amorphous In-Ga oxide (In:Ga = 2:1), H atom (neighbours In at 1.72 Å (which has 4 O); nearest O at 2.44 and 2.89 Å) at an O vacancy holding two H (charge 0; as two H on metals; the missing O was bonded to 2 In and 1 Ga; nearest metals Ga at 1.9 Å, In at 2.0 Å, In at 2.1 Å, In at 3.4 Å and In at 3.8 Å) | LAK on r²SCAN geometries (remark: such values missed their lab check, which had only other elements; a learned potential made the glass; the structure isn't a minimum in HSE06; includes a lasting rearrangement of the glass) | ²H quadrupole coupling constant C_Q: 0.060 MHz | EFG asymmetry parameter η: 0.11
silicon monovacancy near the interface of Si₃N₄ with the (111) face of silicon, on the Si side, 7.0 Å from interface 1, site with 4 Si nearest neighbors, Fermi level at the Si valence band maximum, Si reservoir | HSE06 (remark: one site in one model; not checked against measurements) | ΔH_f (q = +2): 4.20 eV | ΔH_f (q = +1): 4.09 eV | ΔH_f (q = 0): 4.02 eV | ΔH_f (q = -1): 4.84 eV
a-SiO₂ surface at a coverage of 4.1 OH/nm², band of the bend of OH bonded to Si (the lower in wavenumber of 2 such; 2 modes per cell) at the reacting site before the step O-H* + O-HfBr3* → (O)2HfBr2* + HBr (earlier: HfBr4 binds at O-H and loses Br as HBr), cell area 1.5 nm² | rev-vdW-DF2 (remark: not checked against measurements; one small patch, and a learned potential made the glass) | out-of-plane IR intensity per cell: 15 km/mol
IGZO (P2/m, monoclinic), N_{O}-Zn_{Ga} associate, cations ordered, O site, first shell of 2 Ga + 2 Zn with mean distance 1.99 Å, m_tot = 2 μB at q = 0 and 1 μB at q = -1, metastable (not lowest-energy) state at q = -1 | DD-r²SCAN (remark: one charge is never the lowest (negative U); the pair isn't bound at some charges; such values missed their lab check) | Franck–Condon shift d_FC in charge state 0, from the geometry of charge state -1: 0.83 eV | Huang–Rhys factor S for relaxation in charge state 0 from the geometry of charge state -1: 23 | effective mode energy in charge state 0, one-dimensional 0/-1 configuration coordinate: 30 meV | Franck–Condon shift d_FC in charge state -1, from the geometry of charge state 0: 0.97 eV | Huang–Rhys factor S for relaxation in charge state -1 from the geometry of charge state 0: 24 | effective mode energy in charge state -1, one-dimensional 0/-1 configuration coordinate: 34 meV
SiH₄* → SiH₃* + H* on acac-precovered Ru(101̄5) (1.8 acac/nm²), 1.69 nm² cell, acac: acetylacetonate | rev-vdW-DF2 (remark: this method missed its lab check on clean surfaces' barriers) | transition-state energy relative to the separately adsorbed products: 0.30 eV | E_TS − E(gas-phase reactant): -3.14 eV
a-Y₂O₃/a-SiO₂ interface with a nearby oxygen vacancy, interface 1, depth 2.7 Å into a-Y₂O₃, 4 yttrium neighbors | HISS (remark: one site in one model; a metastable level in HSE06; the glass itself may hold the carrier; the defect moves or rebonds away from this site; a nearby site is lower; a lower state of another sort isn't counted; a lower structure may be missing; the same calculation in HSE06 missed its lab check) | (+2/+1) charge transition level above the VBM of amorphous Y₂O₃: 4.93 eV
monoclinic hafnium oxide (P2₁/c, monoclinic), Nb_{Hf}-Si_{Hf} associate, charge -2, spin 1/2, about C1 symmetry, nucleus: Nb with 7 O at 2.09 to 2.30 Å, part of the defect and with the most spin | r²SCAN on HSE06 geometries (remark: not checked against measurements; may be spin-contaminated) | eQV_zz/h of the ⁹³Nb nucleus: -39.8 MHz
amorphous GaZnO_x (Ga/Zn = 1/1), O atom (bonded to 1 Ga and 2 Zn at 1.81 to 1.98 Å), pristine, quenched model 4 | HSE06 on r²SCAN geometries (remark: such values missed their lab check; a learned potential made the glass) | C_Q(¹⁷O): 5.38 MHz